Simulation summary

Compound & Symmetry & Method & Remark & ΔE_mix vs. Pm InGa2AlP4 and Pm InB2AlP4 [meV per atom] \\
\hline
InGaBAlP4 & Pm & WC & doubtful: it includes the strain energy of another functional's geometry & 17.72 \\